Calculated properties

optPBE-vdW gives the point defect Pb<sub>Ta</sub> (13-fold site) in tetragonal Ta<sub>2</sub>Se in P4/nmm (1/16 substitution) an electronic DOS in a window of about ±0.4 eV centered on the Fermi energy of 0.510 states/eV per atom.

r²SCAN predicts that monoclinic Hf<sub>3</sub>TiV<sub>6</sub>Mo<sub>4</sub> in Cm has an electronic DOS in a window of about ±0.4 eV centered on the Fermi energy of 1.260 states/eV per atom and a ΔE<sub>mix</sub> vs. R-3m Ti<sub>2</sub>V<sub>3</sub>Mo<sub>2</sub> and R-3m Hf<sub>2</sub>V<sub>3</sub>Mo<sub>2</sub> of 1.162 meV per atom.

HISS predicts that the (010) surface of Pb3SnSe2Te2 in Cm (11.0 Å film) has a calculated bandgap energy of 1.00 eV.

PBEsol+D3 predicts that S substituting for Br in Ba2CN2Br2 in C2/m (1 in 8) has a total spin moment per cell of 1 μ_B and a maximum local spin moment of 0.745 μ_B.

SevenNet-l3i5 (machine-learned potential) gives tetragonal Rh<sub>3</sub>Ni<sub>4</sub> in I4/mmm an enthalpy of formation of 0.04 eV per atom.

r²SCAN predicts that tetragonal TaVSi<sub>2</sub>P<sub>2</sub> in P4mm has a calculated bandgap energy of 0.00 eV.

r²SCAN gives the point defect Zn<sub>Hg</sub><sup>0</sup> (site 2 of 3) in rhombohedral CdHg<sub>3</sub>Zn<sub>3</sub>Te<sub>7</sub> in R3m (42-atom simulation cell, with respect to the elemental phases) a ΔE<sub>f</sub> of -0.79 eV.

r²SCAN gives the point defect V<sub>Sc</sub><sup>0</sup> (site 1 of 2) in monoclinic YSc<sub>2</sub>In<sub>3</sub>N<sub>6</sub> in Cm (24-atom simulation cell, with respect to the elemental phases) a ΔE<sub>f</sub> of 9.46 eV.